Computed values

compound & system & theory & remark & Al 2p3/2 CLS relative to the substrate component [eV] \\
\hline
chlorinated α-Al2O3(0001), with 5.1 terminal Cl and 5.1 bridging OH per nm² & surface Al atom (bonded to 5 O; 4.1 Å below the adsorbate-free surface's top heavy atom) beside the adsorbed product of the step O-H* + SiH(NMe2)3 → O-SiH(NMe2)2* + HNMe2, coverage 0.73 per nm² & PBEsol ΔSCF on r2SCAN+rVV10 geometries & its lab check passed, but had no case like this; the product may have lower forms & 0.15 \\